{"formula": "W7Co6", "sg": "R-3m", "xc": "r²SCAN", "energy width ΔE of the hyperbolic window [eV]": 0.00, "mean ε2 over 800–2500 nm (interband only, no Drude term)": 72}
{"formula": "Ga3Pd4Sr2Y", "sg": "P-4m2, tetragonal", "xc": "r²SCAN", "energy width ΔE of the hyperbolic window [eV]": 0.00, "mean ε2 over 800–2500 nm (interband only, no Drude term)": 36}
{"formula": "Y2NiPtGa4", "sg": "Amm2", "xc": "r²SCAN", "energy width ΔE of the hyperbolic window [eV]": 0.00, "mean ε2 over 800–2500 nm (interband only, no Drude term)": 25}
{"formula": "Bi2Ni", "sg": "C2/m, monoclinic", "xc": "r²SCAN", "energy width ΔE of the hyperbolic window [eV]": 0.00, "mean ε2 over 800–2500 nm (interband only, no Drude term)": 40}
{"formula": "Cu8In2Zn", "sg": "Immm, orthorhombic", "xc": "r²SCAN", "energy width ΔE of the hyperbolic window [eV]": 0.00, "mean ε2 over 800–2500 nm (interband only, no Drude term)": 35}
{"formula": "Nd2Rh2In", "sg": "P4/mbm", "xc": "r²SCAN", "energy width ΔE of the hyperbolic window [eV]": 0.00, "mean ε2 over 800–2500 nm (interband only, no Drude term)": 50}
{"formula": "La3Pd2Ru", "sg": "P4/mmm, tetragonal", "xc": "r²SCAN", "energy width ΔE of the hyperbolic window [eV]": 0.00, "mean ε2 over 800–2500 nm (interband only, no Drude term)": 31}
{"formula": "AlZn4", "sg": "I4/m, tetragonal", "xc": "r²SCAN", "energy width ΔE of the hyperbolic window [eV]": 0.00, "mean ε2 over 800–2500 nm (interband only, no Drude term)": 24}
{"formula": "LuPd2Th", "sg": "Amm2, orthorhombic", "xc": "r²SCAN", "energy width ΔE of the hyperbolic window [eV]": 0.00, "mean ε2 over 800–2500 nm (interband only, no Drude term)": 38}
{"formula": "AlNiTi", "sg": "P-62m, hexagonal", "xc": "r²SCAN", "energy width ΔE of the hyperbolic window [eV]": 0.13, "mean ε2 over 800–2500 nm (interband only, no Drude term)": 38}
{"formula": "Mg15Y2Zn2", "sg": "R-3m, rhombohedral", "xc": "r²SCAN", "energy width ΔE of the hyperbolic window [eV]": 0.00, "mean ε2 over 800–2500 nm (interband only, no Drude term)": 65}
{"formula": "La2RuAuC", "sg": "P4/mmm", "xc": "r²SCAN", "energy width ΔE of the hyperbolic window [eV]": 0.00, "mean ε2 over 800–2500 nm (interband only, no Drude term)": 20}
{"formula": "BiIn3Pt4Sr2", "sg": "P-4m2, tetragonal", "xc": "r²SCAN", "energy width ΔE of the hyperbolic window [eV]": 0.00, "mean ε2 over 800–2500 nm (interband only, no Drude term)": 45}
{"formula": "PdSrZn2", "sg": "R3m, rhombohedral", "xc": "r²SCAN", "energy width ΔE of the hyperbolic window [eV]": 0.00, "mean ε2 over 800–2500 nm (interband only, no Drude term)": 29}
{"formula": "YPd4Ga6", "sg": "P-6m2", "xc": "r²SCAN", "energy width ΔE of the hyperbolic window [eV]": 0.00, "mean ε2 over 800–2500 nm (interband only, no Drude term)": 54}
{"formula": "Al8Fe4Tb", "sg": "I4/mmm, tetragonal", "xc": "r²SCAN", "energy width ΔE of the hyperbolic window [eV]": 0.00, "mean ε2 over 800–2500 nm (interband only, no Drude term)": 32}
{"formula": "AlAuRh2", "sg": "P4/mmm, tetragonal", "xc": "r²SCAN", "energy width ΔE of the hyperbolic window [eV]": 0.00, "mean ε2 over 800–2500 nm (interband only, no Drude term)": 28}
{"formula": "Ga2LaPt2Y", "sg": "P-3m1, trigonal", "xc": "r²SCAN", "energy width ΔE of the hyperbolic window [eV]": 0.00, "mean ε2 over 800–2500 nm (interband only, no Drude term)": 34}
{"formula": "AlAu4BaGa2", "sg": "R-3m, rhombohedral", "xc": "r²SCAN", "energy width ΔE of the hyperbolic window [eV]": 0.04, "mean ε2 over 800–2500 nm (interband only, no Drude term)": 41}
{"formula": "AgGe3Te4", "sg": "Imm2", "xc": "r²SCAN+rVV10", "energy width ΔE of the hyperbolic window [eV]": 0.00, "mean ε2 over 800–2500 nm (interband only, no Drude term)": 40}
{"formula": "Cu4InSc5", "sg": "P4/mmm, tetragonal", "xc": "r²SCAN", "energy width ΔE of the hyperbolic window [eV]": 0.00, "mean ε2 over 800–2500 nm (interband only, no Drude term)": 19}
{"formula": "La4P2SeCl", "sg": "P2/m", "xc": "r²SCAN+rVV10", "energy width ΔE of the hyperbolic window [eV]": 0.00, "mean ε2 over 800–2500 nm (interband only, no Drude term)": 12}
{"formula": "IrNSbSr2", "sg": "P4/mmm, tetragonal", "xc": "r²SCAN+rVV10", "energy width ΔE of the hyperbolic window [eV]": 0.56, "mean ε2 over 800–2500 nm (interband only, no Drude term)": 13}
{"formula": "Al9Pt2Sr3", "sg": "Immm, orthorhombic", "xc": "r²SCAN", "energy width ΔE of the hyperbolic window [eV]": 0.00, "mean ε2 over 800–2500 nm (interband only, no Drude term)": 32}
{"formula": "Ge3La2Zn", "sg": "Pmm2, orthorhombic", "xc": "r²SCAN", "energy width ΔE of the hyperbolic window [eV]": 0.00, "mean ε2 over 800–2500 nm (interband only, no Drude term)": 36}
{"formula": "LaYPt", "sg": "P4/nmm", "xc": "r²SCAN", "energy width ΔE of the hyperbolic window [eV]": 0.00, "mean ε2 over 800–2500 nm (interband only, no Drude term)": 17}
{"formula": "Au5IrMg6", "sg": "Cmmm, orthorhombic", "xc": "r²SCAN", "energy width ΔE of the hyperbolic window [eV]": 0.00, "mean ε2 over 800–2500 nm (interband only, no Drude term)": 43}
{"formula": "Sr3Ag2Sn", "sg": "Cmmm", "xc": "r²SCAN", "energy width ΔE of the hyperbolic window [eV]": 0.00, "mean ε2 over 800–2500 nm (interband only, no Drude term)": 26}
{"formula": "Ga2SnZn", "sg": "Cmcm, orthorhombic", "xc": "r²SCAN", "energy width ΔE of the hyperbolic window [eV]": 0.00, "mean ε2 over 800–2500 nm (interband only, no Drude term)": 113}
{"formula": "AsCaFRu", "sg": "P4/nmm, tetragonal", "xc": "r²SCAN", "energy width ΔE of the hyperbolic window [eV]": 0.31, "mean ε2 over 800–2500 nm (interband only, no Drude term)": 4.5}
{"formula": "SrRhZn2", "sg": "R-3m", "xc": "r²SCAN", "energy width ΔE of the hyperbolic window [eV]": 0.15, "mean ε2 over 800–2500 nm (interband only, no Drude term)": 27}
{"formula": "AgGa3Zn4", "sg": "C2/m, monoclinic", "xc": "r²SCAN", "energy width ΔE of the hyperbolic window [eV]": 0.00, "mean ε2 over 800–2500 nm (interband only, no Drude term)": 61}